[PET-OMat-S (machine-learned potential)] CoPt2Al4 (space group P2/m, monoclinic) (remark: doubtful): energy of mixing ΔE_mix (reference states: Pt3Al4 and Co3Al4, both in space group R-3m) = 4.033 meV atom⁻¹